[r2SCAN+rVV10] unsupported (111) nanosheet comprising 5 cationic layers of orthorhombic Pbcn-HfO2, lattice allowed to relax in the film plane, areas evaluated as cut, nothing adsorbed, axes of the 4.9 × 5.7 × 5.2 Å cell (remark: not checked against measurements; the film left that phase as it relaxed, and what it became depends on the search): ECN of cation layer 1 from each surface, averaged over the two sides = 5.6, ECN of cation layer 2 from each surface, averaged over the two sides = 6.7, ECN of cation layer 3 from each surface, averaged over the two sides = 6.7
[r2SCAN+rVV10] unsupported 3-cation-layer (001) slab cleaved from ferroelectric o-ZrO2 (Pca21), polar axis [001], coverage of 2 H2O per 27 Å² on each face, with 1 H⁺ per 27 Å² shifted from the positive face to the negative face (remark: not checked against measurements): effective coordination number in cation layer 1, counted from the positively polarized surface = 6.8, effective coordination number in cation layer 2, counted from the positively polarized surface = 6.7, effective coordination number in cation layer 3, counted from the positively polarized surface = 6.7
[r2SCAN+rVV10] (110) slab in vacuum with 16 cation layers cleaved from bulk rock-salt AlN (space group Fm-3m), bare surfaces (remark: not checked against measurements): ECN of cation layer 1 from each surface, averaged over the two sides = 3.9, ECN of cation layer 2 from each surface, averaged over the two sides = 5.8, ECN of cation layer 3 from each surface, averaged over the two sides = 6.0, ECN of cation layer 4 from each surface, averaged over the two sides = 6.0, ECN of cation layer 5 from each surface, averaged over the two sides = 6.0, ECN of cation layer 6 from each surface, averaged over the two sides = 6.0
[r2SCAN+rVV10] unsupported 6-cation-layer Hf0.5Zr0.5O2 (100) slab cleaved from the tetragonal P42/nmc phase, indices in the a, b, c = 3.6, 3.6, 5.2 Å setting, Hf/Zr alternating plane by plane, adsorbate-free (remark: not checked against measurements; the film left that phase as it relaxed, and what it became depends on the search): ECN of cation layer 1 from each surface, averaged over the two sides = 5.6, ECN of cation layer 2 from each surface, averaged over the two sides = 6.5, ECN of cation layer 3 from each surface, averaged over the two sides = 6.4
[r2SCAN+rVV10] unsupported w-ZnO(0001) film (P6_3mc, 3 cation layers), 2×2 cell, with 1 × (O²⁻ added on the positive face and O²⁻ taken off on the negative face) per 36 Å² cell (remark: not checked against measurements): effective coordination number in cation layer 1, counted from the positively polarized surface = 3.7, effective coordination number in cation layer 2, counted from the positively polarized surface = 4.0, effective coordination number in cation layer 3, counted from the positively polarized surface = 3.2
[r2SCAN+rVV10] freestanding rutile-type TiO2 (P42/mnm) nanosheet with (100) faces and a thickness of 8 cation layers, bare surfaces (remark: not checked against measurements): ECN of cation layer 1 from each surface, averaged over the two sides = 4.5, ECN of cation layer 2 from each surface, averaged over the two sides = 5.7, ECN of cation layer 3 from each surface, averaged over the two sides = 5.9, ECN of cation layer 4 from each surface, averaged over the two sides = 5.9
[r2SCAN+rVV10] freestanding rutile-type GeO2 (P42/mnm) nanosheet with (110) faces and a thickness of 4 cation layers, 2×1 in-plane cell, uptake of 1 NH3 per face per 36 Å² (remark: not checked against measurements): ECN of cation layer 1 from each surface, averaged over the two sides = 5.6, ECN of cation layer 2 from each surface, averaged over the two sides = 6.0
[r2SCAN+rVV10] a free-standing (100) film of 6 cation layers cut from θ (C2/m) Al2O3, indexed on a 11.8 × 2.9 × 5.6 Å cell, 2×1 cell, with 2 H2O taken up on each face per 33 Å² cell (remark: not checked against measurements): ECN of cation layer 1 from each surface, averaged over the two sides = 4.8, ECN of cation layer 2 from each surface, averaged over the two sides = 4.9, ECN of cation layer 3 from each surface, averaged over the two sides = 4.9